First-principles data

## Tl2AgRhCl6 [Fm-3m]
DFT (LDA) results
remark: doubtful: it includes the strain energy of another functional's geometry
formation energy from the elements: -0.9 eV atom⁻¹